Q: What does PBEsol ΔSCF on r2SCAN+rVV10 geometries give for a surface W atom (bonded to 10 W, and to 2 O and Ru of the adsorbate; 0.1 Å above the adsorbate-free surface's top heavy atom) beside reacted RuO4 (split into Ru (on W) and 4 × O (on W)) on bare W(110) (coverage 0.88 per nm²) (remark: its lab check passed, but had no case like this; other products may be lower)?
A: The Fermi-referenced W 4f7/2 XPS binding energy calibrated to a single measured peak is 31.84 eV and the E<sub>B</sub>(W 4f7/2) − E<sub>B</sub>(substrate W 4f7/2) is 0.45 eV.